Simulation summary

[r²SCAN+rVV10] bare W(110) surface, reaction Hf(OtBu)4 → Hf(OtBu)3* + OtBu* (Hf(OtBu)4 = tetrakis(tert-butoxo)hafnium) at a full inhibitor layer of ethanol (bound by EtOH → C2H5O* + ½ H2; 6.7 per nm²), less one molecule per cell,, cell footprint 1.48 nm² (remark: not checked against measurements; a higher saddle may lie on the way; an inhibitor lifts off the surface, over an unknown barrier; from a constrained structure, not a true saddle; includes a rearrangement of the surface; the inhibitors move aside, over an unknown barrier; the reference layer relaxed to a lower form): apparent activation energy relative to the separated reactants = 1.18 eV, activation energy from the adsorbed state = 2.11 eV, TS energy on the inhibited surface relative to that on the uninhibited surface, each at its best site = 4.08 eV
[HSE06 on r²SCAN geometries] amorphous indium gallium zinc oxide with an atomic ratio of In:Ga:Zn = 4:2:3, O atom (bonded to 4 In at 2.19 to 2.28 Å), quenched, defect-free, sample ID 4 (remark: such values missed their lab check; a learned potential made the glass): nuclear quadrupole coupling constant C_Q of ¹⁷O = -2.49 MHz
[HSE] monoclinic HfO2 in P21/c, N–F complex (N_{i}–F_{O}), charge +1, spin 1/2, on the O site with 3 Hf at a mean 2.08 Å, about C1 symmetry, nucleus: Hf with 7 O at 2.07 to 2.29 Å and 1 N at 2.27 Å, 2.27 Å from the atom with the most spin (remark: this charge is never the stable one; the isotropic part lacks core polarization): A_iso(¹⁷⁷Hf) = -12.0 MHz, axial part (A∥ − A_iso)/2 of the ¹⁷⁷Hf hyperfine tensor = -0.27 MHz
[B2GP-PLYP-D3(BJ)//ωB97X-D3(BJ)] gas-phase dissociation GeMe3(O2CH) → GeMe2(O2CH) + CH3 (remark: not checked against measurements): BDE(0 K) = 3.45 eV